LDA predicts that Mg₂Ga₂Se₅ (P-3m1) has a hole effective mass (harmonic mean over directions) of 0.357 mₑ.

LDA gives Sr₃HgF₈ (Pm-3m) a hole effective mass (harmonic mean over directions) of 2.454 mₑ, a Voigt–Reuss–Hill shear modulus of 31.30 GPa, a Hill Young's modulus EH of 84.39 GPa, a largest normal-mode wavenumber at the simulation cell's Brillouin-zone center of 366.2 cm^-1, an enthalpy of mixing ΔH_mix from the Fm-3m end members SrF₂ and HgF₂ of 9.817 meV atom⁻¹ and a Poisson's ratio (Voigt–Reuss–Hill average) of 0.348.